Simulation summary

| Compound | Symmetry | Method | Bulk resistivity at room temperature [micro-ohm cm] |
|---|---|---|---|
| Mg6ZnAl | Pm-3, cubic | DFT-PBEsol | 12.1 |